First-principles data

triclinic Bi$_{5}$MnFe$_{4}$O$_{15}$ (space group P1) / r2SCAN+U / electron effective mass for density of states calculations: 10 m₀ / electron effective density of states (Nc) at 300 K: 8.5e+20 cm⁻³ / ΔE to next CB (same spin): 0.63 eV / spin splitting between the conduction band edges: 0.04 eV / effective mass (holes): 11 m₀ / DOS effective mass m*$_{DOS}$ (holes): 6.8 m₀
monoclinic MgNbF$_{6}$ (space group C2/m) / DFT-r2SCAN / electron effective mass for density of states calculations: 12 m₀ / electron effective density of states (Nc) at 300 K: 1.1e+21 cm⁻³ / ΔE to next CB (same spin): 0.00 eV / spin splitting between the conduction band edges: 0.48 eV / DOS effective mass m*$_{DOS}$ (holes): 25 m₀ / effective DOS N$_{v}$ (T = 300 K): 3.2e+21 cm⁻³
hexagonal YScO$_{3}$ (yttrium scandate) (space group P6$_{3}$cm) / DFT-r2SCAN / electron effective mass for density of states calculations: 3.9 m₀ / electron effective density of states (Nc) at 300 K: 2e+20 cm⁻³ / energy offset of the second conduction band from the first: 0.00 eV / effective mass (holes): 2.4 m₀ / DOS effective mass m*$_{DOS}$ (holes): 2.5 m₀ / effective DOS N$_{v}$ (T = 300 K): 9.7e+19 cm⁻³
Li7AsN4 (space group P42/nmc) / DFT-r2SCAN / electron effective mass for density of states calculations: 0.53 m₀ / electron effective density of states (Nc) at 300 K: 9.8e+18 cm⁻³ / energy offset of the second conduction band from the first: 0.15 eV / effective mass (holes): 1.8 m₀ / DOS effective mass m*$_{DOS}$ (holes): 2.0 m₀ / effective DOS N$_{v}$ (T = 300 K): 7.2e+19 cm⁻³
monoclinic C$_{3}$H$_{6}$N$_{8}$O$_{3}$ (space group P2$_{1}$/c) / r2SCAN+rVV10 / electron effective mass for density of states calculations: 3.3 m₀ / electron effective density of states (Nc) at 300 K: 1.5e+20 cm⁻³ / energy offset of the second conduction band from the first: 0.00 eV / effective mass (holes): 7.3 m₀ / DOS effective mass m*$_{DOS}$ (holes): 5.8 m₀ / effective DOS N$_{v}$ (T = 300 K): 3.5e+20 cm⁻³
Tl3Cd2MnCl9 (space group P-3m1) / r2SCAN+U+rVV10 / electron effective mass for density of states calculations: 0.33 m₀ / electron effective density of states (Nc) at 300 K: 4.7e+18 cm⁻³ / ΔE to next CB (same spin): 1.04 eV / effective mass (holes): 0.78 m₀ / DOS effective mass m*$_{DOS}$ (holes): 1.7 m₀ / effective DOS N$_{v}$ (T = 300 K): 5.3e+19 cm⁻³
monoclinic W$_{3}$O$_{8}$ (space group P2/c) / r2SCAN+U / electron effective mass for density of states calculations: 11 m₀ / electron effective density of states (Nc) at 300 K: 9.3e+20 cm⁻³ / ΔE to next CB (same spin): 0.00 eV / effective mass (holes): 4.3 m₀ / DOS effective mass m*$_{DOS}$ (holes): 5.5 m₀ / effective DOS N$_{v}$ (T = 300 K): 3.3e+20 cm⁻³
tetragonal Rb$_{2}$MgNiF$_{6}$ (space group P4/mmm) / r2SCAN+U / electron effective mass for density of states calculations: 23 m₀ / electron effective density of states (Nc) at 300 K: 2.8e+21 cm⁻³ / ΔE to next CB (same spin): 0.00 eV / effective mass (holes): 18 m₀ / DOS effective mass m*$_{DOS}$ (holes): 20 m₀ / effective DOS N$_{v}$ (T = 300 K): 2.3e+21 cm⁻³
tetragonal Ta$_{2}$NiRuSn$_{2}$ (space group I-42d) / DFT-r2SCAN / electron effective mass for density of states calculations: 1.2 m₀ / electron effective density of states (Nc) at 300 K: 3.1e+19 cm⁻³ / energy offset of the second conduction band from the first: 0.00 eV / effective mass (holes): 0.64 m₀ / DOS effective mass m*$_{DOS}$ (holes): 0.59 m₀ / effective DOS N$_{v}$ (T = 300 K): 1.1e+19 cm⁻³
triclinic C$_{18}$H$_{20}$CuN$_{6}$O$_{8}$ (space group P-1) / r2SCAN+rVV10 / electron effective mass for density of states calculations: 7.4 m₀ / electron effective density of states (Nc) at 300 K: 5e+20 cm⁻³ / ΔE to next CB (same spin): 1.08 eV / spin splitting between the conduction band edges: 1.11 eV / effective mass (holes): 30 m₀ / DOS effective mass m*$_{DOS}$ (holes): 8.6 m₀
tetragonal Cu$_{6}$Fe$_{2}$SnS$_{8}$ (space group P-4m2) / DFT-r2SCAN / electron effective mass for density of states calculations: 2.0 m₀ / electron effective density of states (Nc) at 300 K: 7.3e+19 cm⁻³ / ΔE to next CB (same spin): 0.20 eV / spin splitting between the conduction band edges: 0.27 eV / effective mass (holes): 0.90 m₀ / DOS effective mass m*$_{DOS}$ (holes): 1.2 m₀
monoclinic Ta$_{4}$OTe$_{9}$I$_{4}$ (space group C2/c) / r2SCAN+rVV10 / electron effective mass for density of states calculations: 3.2 m₀ / electron effective density of states (Nc) at 300 K: 1.4e+20 cm⁻³ / energy offset of the second conduction band from the first: 0.00 eV / effective mass (holes): 1.6 m₀ / DOS effective mass m*$_{DOS}$ (holes): 3.7 m₀ / effective DOS N$_{v}$ (T = 300 K): 1.8e+20 cm⁻³